Calculated properties

Task: estimate the r2SCAN+U+rVV10 result for CsMn4Cl9 in I41/a, No. 88.
Answer: average volume per atom 24.7 A^3/atom

Task: estimate the DFT (r2SCAN) result for the (001) surface of Ce2InO2 in I4/mmm.
Answer: surface energy 0.89 J m-2

Task: estimate the r2SCAN+rVV10 result for BaHgSe2 in Pmc21.
Answer: G-modulus 17 GPa and tensile modulus 45 GPa

Task: estimate the DFT (r2SCAN) result for the (001) surface plane of LaMnAl11 in C2/m, No. 12 (remark: on the Al side of (001), next to Al).
Answer: DFT-r2SCAN reaction barrier for NH3 dissociation from the adsorbed molecular precursor 0.86 eV, E_FS(NH3 dissociation, adjacent fragments, r²SCAN) -0.96 eV and transition-state energy E_TS for dissociative adsorption of NH3 (r²SCAN) -0.054 eV

Task: estimate the the study of a defect (r2SCAN, against HSE06's band edges) result for a zirconium-on-calcium substitution in Ca6HfO8 in Fm-3m, No. 225.
Answer: mid-gap defect formation energy in the most favourable chemical-potential limit -1.74 eV

Q: What does RPA on RPBE's orbitals, for PBEsol's lowest face give for V6GeSi in Pm-3?
A: The surface formation energy calculated within the random-phase approximation (RPA) is 2.57 J m-2.

Task: estimate the DFT (r2SCAN) result for Ni3Al13 in R3c.
Answer: spin polarization of the current (negative for minority spin) 0.00 %, minimum plasma frequency over all directions 3.21 eV, maximum plasma frequency over all directions 3.34 eV, product of bulk resistivity and electron mean free path 20.9 10⁻¹⁶ Ω m², ρ_0λ along the optimal transport axis 20.5 10⁻¹⁶ Ω m² and (ρλ)_max (worst axis) 21.1 10⁻¹⁶ Ω m²

Q: What does DFT (r2SCAN) give for Y2RhGa8 in P4/mmm, No. 123?
A: The average volume per atom is 18.4 A^3/atom.